First-principles data

1. ZnCu$_2$SiSe$_2$S$_2$ in C2: Boltzmann equation in r2SCAN r2SCAN BTE coherent share of κ$_{lat}$ at 300 K 1.71 %, ratio of maximum to minimum directional lattice thermal conductivity at 300 K from the Boltzmann transport equation with the r2SCAN functional 1.05, lattice contribution to the thermal conductivity along the least conducting axis at 300 K, calculated by solving the BTE with the r²SCAN functional 5.56 W/(m K), r2SCAN Boltzmann-equation mean phonon linewidth relative to frequency at 300 K 2.43 %, average lattice thermal conductivity at 300 K from the Boltzmann transport equation with r2SCAN 5.69 W/(m K)
2. MnLiCs$_2$O$_4$ in Cmc2$_1$: r2SCAN+U bulk modulus K 33 GPa
3. Al$_4$SiO$_8$ in C2/m: Boltzmann equation in r2SCAN+rVV10 r2SCAN BTE coherent share of κ$_{lat}$ at 300 K 1.98 %, ratio of maximum to minimum directional lattice thermal conductivity at 300 K from the Boltzmann transport equation with the r2SCAN functional 2.41, lattice contribution to the thermal conductivity along the least conducting axis at 300 K, calculated by solving the BTE with the r²SCAN functional 17.78 W/(m K), r2SCAN Boltzmann-equation mean phonon linewidth relative to frequency at 300 K 0.98 %, r²SCAN+rVV10 κ$_l$,avg at T = 300 K 28.9 W/(m K)
4. TiSb$_2$ in I4/mcm, (101)-oriented surface: r²SCAN work function φ 4.3 eV
5. ordered Cd$_{0.5}$Zn$_{0.5}$Te in I$\bar{4}$2d: HSE06 computed electronic band gap 1.8 eV
6. Cd2BeTe3 in Cmc21: r²SCAN density 5.62 g/cm³, signed distance to the hull of all other phases (positive above) 17 meV per atom, cohesive energy (E$_{coh}$) 2.64 eV atom⁻¹
7. AlTi$_3$O in Cmcm: r²SCAN cell volume per atom 14 Å3/atom
8. Zn$_2$Sc$_5$Sb in Cmcm, gap: HSE06, wavelength: 365, period: 100, width: 30, height: 150: r2SCAN, with independent particles Re(ñ) of the film at 365 nm 2.28, k$_{film}$(365 nm) 1.87
9. Sr-hardystonite (ZnSr$_2$Si$_2$O$_7$), temperature: 300, mass of: Zn, mass: 24.3: Boltzmann equation in r2SCAN, with Zn's mass set to 24.3 share of κ$_{lat}$ due to interband phonon tunnelling at 300 K (r2SCAN, Boltzmann equation, mass substitution on one element) 18.95 %, 4-phonon to total scattering rate ratio τ$_{4ph}$⁻¹/τ$_{tot}$⁻¹ for heat-carrying modes with one element's mass rescaled (phonon BTE, r2SCAN, 300 K) 9.7 %, phonon mean free path at 50% cumulative lattice thermal conductivity at 300 K (BTE, r2SCAN, one element's mass changed) 28.7 nm, κ$_L$ along a at 300 K (BTE, r2SCAN, one element's mass modified) 2.73 W/(m K), b-axis lattice thermal conductivity at 300 K (BTE, r2SCAN) with the atomic mass of one element changed 2.73 W/(m K), lattice thermal conductivity along the c axis at 300 K (BTE, r2SCAN, one element's mass modified) 2.09 W/(m K)
10. YZrSn in I4/mmm: r2SCAN, from the Fermi surface average plasma frequency 2.81 eV
11. C$_2$Cl$_4$F$_2$ in C2/m: the Bethe-Salpeter equation for an X-ray absorption spectrum (on r2SCAN's bands) BSE absorption cross-section at the first C K-edge peak 9.70 Mb
12. ScGe$_2$ in Cmcm: anisotropic Eliashberg theory in r2SCAN anisotropic Migdal–Eliashberg critical temperature T$_c$ calculated with r²SCAN 1.3 K [lab value: superconducting temperature 1.31 K (ZrSi2 type, oC12)]